Formula & Case & Method & Remark & Result \\
\hline
wurtzite gallium nitride & Co interstitial defect, charge +1, spin 1, about C3v symmetry & r2SCAN on HSE06 geometries & - & net spin on all the Co atoms 1.77 electrons; net spin on all the Ga atoms 0.03 electrons; net spin on all the N atoms 0.20 electrons \\
monoclinic hafnium oxide & Co replacing Hf, charge 0, spin 5/2, about C1 symmetry & hybrid DFT (HSE06) & a lower, rearranged state exists & net spin on all the Co atoms 3.20 electrons; net spin on all the Hf atoms -0.01 electrons; net spin on all the O atoms 1.80 electrons \\